DFT results

Calculations on chalcopyrite silver aluminum diselenide (I$\bar{4}$2d, no. 122) (+1% isotropic strain within the (001) plane) with SevenNet-l3i5 (machine-learned potential) yield an energy relative to the unstrained cell of 0.741 meV/atom and a mean in-plane stress, positive in tension of 0.468 GPa.
Calculations on rhombohedral magnesium metagermanate (R3, no. 146) (biaxially strained by -3.6% in the (0001) plane, cell otherwise fixed) with PBEsol yield an energy relative to the unstrained cell of 41.83 meV/atom and a mean in-plane stress, positive in tension of -20.41 GPa.
With r²SCAN, we obtain for a sheet of Pb2SSe (+1.6% biaxial strain in its plane) an energy relative to the unstrained cell of 4.357 meV/atom and a mean in-plane stress, positive in tension of 0.923 N/m.
With PET-OMat-S (machine-learned potential), we obtain for Al (Fm-3m) (+1.12% shear strain between [001] and [110]) an energy relative to the unstrained cell of 0.204 meV/atom and a shear stress of 0.351 GPa.
Calculations on tetragonal Hf$_4$PdPt (P4/mmm, no. 123) (biaxially strained by +1.5% in the (001) plane, cell otherwise fixed) with MACE-MPA-0 (machine-learned potential) yield an energy relative to the unstrained cell of 9.364 meV/atom and a mean in-plane stress, positive in tension of 4.988 GPa.
With PET-OMat-S (machine-learned potential), we obtain for rhombohedral Al$_3$As$_5$In$_4$Sb$_2$ (R3m, no. 160) (biaxially strained by -2.4% in the (10$\bar{1}$0) plane, cell otherwise fixed) an energy relative to the unstrained cell of 13.35 meV/atom and a mean in-plane stress, positive in tension of -3.235 GPa.
With bond-order (force field), we obtain for monoclinic ordered Cd$_{0.6}$Zn$_{0.4}$Te (Cm, no. 8) (biaxially strained by +1.6% in the (100) plane, cell otherwise fixed) an energy relative to the unstrained cell of 4.804 meV/atom and a mean in-plane stress, positive in tension of 1.485 GPa.
With PET-OMat-S (machine-learned potential), we obtain for B3 aluminium arsenide (-3% isotropic strain within the (001) plane) an energy relative to the unstrained cell of 15.16 meV/atom and a mean in-plane stress, positive in tension of -3.533 GPa.
With r²SCAN, we obtain for orthorhombic Ag$_2$S$_2$SnTe (Cmc2$_1$, no. 36) (+1.5% strain applied along the [100] axis) an energy relative to the unstrained cell of 0.719 meV/atom and a uniaxial stress, positive in tension of 0.594 GPa.
Calculations on monoclinic Au$_4$Ge$_3$SiY$_4$ (Cm, no. 8) (-2.4% isotropic strain within the (010) plane) with MACE-MPA-0 (machine-learned potential) yield an energy relative to the unstrained cell of 11.00 meV/atom and a mean in-plane stress, positive in tension of -3.587 GPa.
Calculations on monoclinic NOTa (C2/m, no. 12) (biaxially strained by +1.6% in the (100) plane, cell otherwise fixed) with r²SCAN yield an energy relative to the unstrained cell of 11.14 meV/atom and a mean in-plane stress, positive in tension of 8.362 GPa.
With PET-OMat-S (machine-learned potential), we obtain for CaK2Se2 (P-3m1) (+1.6% biaxial strain in the (10-10) plane) an energy relative to the unstrained cell of 1.405 meV/atom and a mean in-plane stress, positive in tension of 0.406 GPa.
With PBEsol, we obtain for eta-AuSn4 (Ccce) (+6.75% shear strain between [100] and [010]) (remark: doubtful) an energy relative to the unstrained cell of 1.524 meV/atom.
Calculations on AgCuIn2S4 (I-42m) (+1.12% shear strain between [001] and [110]) with PBEsol+D3(BJ) yield an energy relative to the unstrained cell of 0.207 meV/atom and a shear stress of 0.290 GPa.
Calculations on rhombohedral MgPb$_3$Se$_4$ (R$\bar{3}$m, no. 166) (+1.5% strain applied along the [1$\bar{1}$00] axis) with PBEsol yield an energy relative to the unstrained cell of 1.041 meV/atom and a uniaxial stress, positive in tension of 0.853 GPa.
With PBEsol, we obtain for Ti2Fe2Rh2GaAl (P-4m2) (+6.75% shear strain between [100] and [001]) an energy relative to the unstrained cell of 22.04 meV/atom and a shear stress of 8.160 GPa.
Calculations on rhombohedral Ni$_5$PdSe$_2$Te$_6$ (R3m, no. 160) (+2% isotropic strain within the (0001) plane) with SevenNet-0 (machine-learned potential) yield an energy relative to the unstrained cell of 3.190 meV/atom and a mean in-plane stress, positive in tension of 1.247 GPa.
Calculations on tetragonal GeO$_8$Zr$_3$ (I$\bar{4}$2m, no. 121) (+1.6% strain applied along the [001] axis) with r²SCAN yield an energy relative to the unstrained cell of 2.274 meV/atom and a uniaxial stress, positive in tension of 4.414 GPa.
Calculations on tetragonal CrNi$_9$Sc$_2$ (P4/mmm, no. 123) (+1.5% strain applied along the [001] axis) with PET-OMat-S (machine-learned potential) yield an energy relative to the unstrained cell of 1.186 meV/atom and a uniaxial stress, positive in tension of 2.146 GPa.
Calculations on B1 cadmium(II) selenide (-1.5% strain applied along the [001] axis) with MACE-MPA-0 (machine-learned potential) yield an energy relative to the unstrained cell of 1.359 meV/atom and a uniaxial stress, positive in tension of -1.272 GPa.
With rev-vdW-DF2, we obtain for rhombohedral CaPS$_3$ (R$\bar{3}$, no. 148) (+1.5% strain applied along the [1$\bar{1}$00] axis) an energy relative to the unstrained cell of 0.952 meV/atom and a uniaxial stress, positive in tension of 0.875 GPa.
Calculations on monoclinic O$_6$SnTa$_2$ (C2/c, no. 15) (+2% strain applied along the [010] axis) with PET-OMAD-S+D3(BJ) (machine-learned potential) yield an energy relative to the unstrained cell of 2.275 meV/atom and a uniaxial stress, positive in tension of 2.939 GPa.
With SevenNet-0 (machine-learned potential), we obtain for cubic CuTi$_3$ (Pm$\bar{3}$m, no. 221) (+0.5% isotropic strain within the (110) plane) an energy relative to the unstrained cell of 0.303 meV/atom and a mean in-plane stress, positive in tension of 0.621 GPa.
With PBEsol, we obtain for a 2D sheet of SSeTi (in-plane uniaxial ε = +4%, ⊥ shortest lattice translation) an energy relative to the unstrained cell of 10.58 meV/atom and a uniaxial stress, positive in tension of 2.700 N/m.